Calculated properties

Formula, Symmetry, System, Theory, Remark, Hole effective mass (harmonic mean over directions) [m_0]
ordered Sn₀.₂₅Si₀.₇₅O₂, "Fmm2, no. 42", lattice parameters set to GeSi₃O₈ values, PBEsol, doubtful, 2.068